Calculated properties

Within r²SCAN+rVV10, a single Ir adatom on the Mo(211) surface (remark: the program warned about an electronic state; the slab's magnetism may be an artefact) is found to have an adatom–Mo bond length (shortest) at the most stable site of 2.45 Å, an adatom z coordinate at its ground-state site, with the clean surface's topmost atom at z = 0 of 1.07 Å, a QTAIM (Bader) charge at the minimum-energy site of -1.03 e and an adatom local spin magnetic moment, magnitude, by Hirshfeld analysis at the energetically most favourable site of 0.01 μB.